First-principles data

Compound & System & Functional & Remark & Result \\
\hline
gaseous GaMe2(NHtBu)⁻ & doublet, anion of: (tert-butylamido)dimethylgallium & ωB97X-D3(BJ) & the ion is at best metastable & E_ZPE 5.659 eV \\
gaseous Au(PMe3) & name: (trimethylphosphine)gold & ωB97X-D3(BJ) & - & E_ZPE 3.125 eV \\
gaseous Ti(NMe2)3 & name: tris(dimethylamido)titanium & ωB97X-D3(BJ) & - & E_ZPE 6.689 eV \\
gaseous ZnEt(OtBu)⁺ & doublet, cation of: (tert-butoxo)(ethyl)zinc & ωB97X-D3(BJ) & - & E_ZPE 5.157 eV \\
gaseous SiI(NMe2)⁻ & doublet, anion of: (dimethylamido)iodosilicon & ωB97X-D3(BJ) & - & E_ZPE 2.256 eV \\
gaseous Se(SMe)2⁻ & doublet, anion of: bis(methanethiolato)selenium & ωB97X-D3(BJ) & - & E_ZPE 2.092 eV \\
gaseous HfCl4(SMe2)⁺ & doublet, cation of: tetrachloro(dimethyl sulfide)hafnium & ωB97X-D3(BJ) & - & E_ZPE 2.215 eV \\
gaseous RhCp(C2Me2)⁻ & doublet, anion of: (2-butyne)(cyclopentadienyl)rhodium & ωB97X-D3(BJ) & - & E_ZPE 4.574 eV \\
gaseous ClF⁻ & doublet, anion of: chlorine monofluoride & ωB97X-D3(BJ) & - & E_ZPE 0.021 eV; harm. freq. 337 cm⁻¹ \\
gaseous Hf(OMe)4(PH3)⁺ & doublet, rearranged, cation of: tetramethoxo(phosphine)hafnium & ωB97X-D3(BJ) & - & E_ZPE 5.330 eV \\
gaseous TiCp(OMe)2⁻ & singlet, anion of: (cyclopentadienyl)dimethoxotitanium & ωB97X-D3(BJ) & a ground state's spin is unsure; more diffuse functions might bind the anion more; the ion is at best metastable & E_ZPE 4.469 eV \\
gaseous SiH3(OSiMe3)⁺ & doublet, cation of: (trimethylsiloxy)silane & ωB97X-D3(BJ) & - & E_ZPE 3.779 eV \\
gaseous MoO2(acac)2⁻ & doublet, anion of: bis(acetylacetonato)dioxomolybdenum & ωB97X-D3(BJ) & - & E_ZPE 6.318 eV \\
gaseous Cu(allyl)⁺ & doublet, cation of: (allyl)copper & ωB97X-D3(BJ) & - & E_ZPE 1.862 eV \\
gaseous W(OH)2⁺ & quartet, cation of: dihydroxotungsten & ωB97X-D3(BJ) & - & E_ZPE 0.739 eV; harmonic wavenumber of the lowest-frequency vibration 42 cm⁻¹; highest normal-mode frequency (harmonic) 3874 cm⁻¹ \\
gaseous BMe3(AsH3)⁺ & doublet, cation of: (arsine)trimethylboron & ωB97X-D3(BJ) & - & E_ZPE 3.757 eV \\
gaseous GaMe(O2CH)⁺ & singlet, cation of: (formato)(methyl)gallium & ωB97X-D3(BJ) & - & E_ZPE 1.658 eV \\
gaseous Os(OH)4⁻ & quartet, anion of: tetrahydroxoosmium & ωB97X-D3(BJ) & - & E_ZPE 1.438 eV \\
gaseous AsH2(NHtBu) & name: (tert-butylamino)arsine & ωB97X-D3(BJ) & - & E_ZPE 4.241 eV \\
gaseous Hf(NMe2)(OH)⁺ & doublet, cation of: (dimethylamido)(hydroxo)hafnium & ωB97X-D3(BJ) & - & E_ZPE 2.604 eV \\
gaseous AuCl3⁻ & doublet, anion of: gold trichloride & ωB97X-D3(BJ) & - & E_ZPE 0.076 eV \\
gaseous Ni(CO)3(NH3)⁻ & doublet, in loosely held pieces, anion of: amminetricarbonylnickel & ωB97X-D3(BJ) & - & E_ZPE 1.601 eV \\
gaseous PH2Br⁺ & doublet, cation of: bromophosphine & ωB97X-D3(BJ) & - & E_ZPE 0.496 eV \\
gaseous SeHEt⁺ & doublet, cation of: ethylhydridoselenium & ωB97X-D3(BJ) & - & E_ZPE 1.992 eV \\